When BaCaCdSb2 (100) (space group Cmc21, orthorhombic) (4.7 Å thin film) is calculated with GGA-PBEsol, the electron affinity is 3.13 eV.
We ran HSE on a neutral S vacancy (site 4 of 8) in HgZn3S4 (space group R3m) (48-atom cell) and found that its average outward displacement of the defect's nearest neighbors is -0.198 Å and its max. displacement of host atoms is 0.564 Å.
When As4In7N2P (space group Imm2, orthorhombic) is calculated with HSE, the computed energy gap between occupied and unoccupied states is 0.046 eV.
We ran HSE on AlFe5Mn2 (100) (space group I4/mmm, tetragonal) (7.7 Å thin film) (remark: doubtful: it includes the strain energy of another functional's geometry) and found that its γ_surf is 1.24 J/m^2.
We ran r²SCAN on Bi2O6SbZr6 (space group Fmmm, orthorhombic) and found that its DOS near EF (about ±0.4 eV) is 0.287 states/eV per atom and its energy of mixing ΔE_mix (reference states: Zr2BiO2 and Zr2SbO2, both in space group I4/mmm) is 0.971 meV/atom.
When a neutral vacant Mg site (VMg) (next to 4 Au, 6 Mg and 4 Zn) in ordered Mg1.5Zn0.5Au (space group P4/mmm, tetragonal) (24 atoms/cell) is calculated with HSE, the DOS near EF (about ±0.4 eV) is 0.244 states/eV per atom.
When Ag6Sn2Zn (110) (space group Immm, orthorhombic) (11.4 Å thin film) is calculated with GGA-PBEsol, the DOS near EF (about ±0.2 eV) is 0.373 states/eV per atom.
We ran r²SCAN on ordered Hg0.25Zn0.75Te (010) (space group Cm, monoclinic) (4.4 Å thin film) and found that its electron affinity is 3.30 eV.
When a B-on-C substitution (BC) in CTi2Tl MAX phase (1 out of 8) is calculated with PET-OMat-S (machine-learned potential), the substitution energy is 1.08 eV.
We ran DFT-LDA on BiInNi3 (11-20) (space group P-6m2, hexagonal) (4.3 Å thin film) and found that its DOS near EF (about ±0.2 eV) is 0.921 states/eV per atom.
We ran DFT-LDA on the (100) surface of SrMgSn (space group Pnma) (8.1 Å film) (remark: doubtful: it includes the strain energy of another functional's geometry) and found that its γ_surf is 1.02 J/m^2.
When a Hf-on-Ti substitution (HfTi) in NbSnTi2 (space group P4/mmm, tetragonal) (1 out of 16) is calculated with r²SCAN, the lattice parameter a is 4.445 Å, the cell length c is 3.648 Å, the average distance from the dopant site to its 12 nearest neighbors is 2.995 Å and the change in average atomic volume is 0.935 %.
When neutral He in an interstitial position (He_i) in CaHK3O8P2 (space group C2/m, monoclinic) (30 atoms/cell) is calculated with HSE, the computed largest gap near EF is 6.975 eV and the computed energy gap between occupied and unoccupied states is 6.975 eV.
We ran PBEsol+D3 on neutral Li in an interstitial position (Li_i) in HLaO (space group F-43m, cubic) (24 atoms/cell) and found that its largest on-site spin moment is 0.174 μ_B.
We ran r2SCAN+rVV10 on a sheet of TiMn2S6 (space group C2/m) (2 layers) and found that its E_vac − E_VBM is 5.93 eV.
We ran r²SCAN on a neutral vacant vanadium site (Va_V) (next to 6 N) in CN4Ti3V2 (space group I4mm, tetragonal) (50 atoms/cell) and found that its DOS near EF (about ±0.4 eV) is 0.459 states/eV per atom.
When PdN2O6 (space group P21/c) is calculated with optB88-vdW (remark: doubtful), the harmonic average of the effective mass of holes over crystal directions is 3.515 m0.
When a neutral vacant Pd site (VPd) (10-fold site) in Pd7Sb2Sn (space group I4/mmm, tetragonal) (30 atoms per supercell, pure elements as reference) is calculated with r²SCAN, the E_form is 1.18 eV.
When Fe substituting for Cu (next to 6 Ag and 6 Cu) in Ag3Cu2Al2 (space group R3m) (1 in 8) is calculated with r²SCAN, the substitution energy is 0.74 eV.
We ran PET-OMat-S (machine-learned potential) on BaGePRh2 (space group I4mm, tetragonal) and found that its bulk modulus B0 is 75 GPa.
We ran DFT-LDA on Sc3Zr (110) (space group P4/mmm, tetragonal) (11.3 Å thin film) (remark: doubtful: it includes the strain energy of another functional's geometry) and found that its γ_surf is 1.32 J/m^2.
When ordered MoS1.25Te0.75 (space group Pm, monoclinic) is calculated with r2SCAN+D3(BJ), the lattice parameter a is 5.686 Å, the lattice parameter b is 3.302 Å and the cell length c is 13.38 Å.
When Hf3NZr (space group Pm-3m, cubic) is calculated with r²SCAN, the DOS near EF (about ±0.4 eV) is 0.803 states/eV per atom.
We ran r2SCAN+rVV10 on La6N6Ni4P3Sb (space group Amm2, orthorhombic) (remark: doubtful: it includes the strain energy of another functional's geometry) and found that its energy of mixing ΔE_mix (reference states: La3Ni2N3P2 and La3Ni2N3Sb2, both in space group I4/mmm) is 12.44 meV/atom.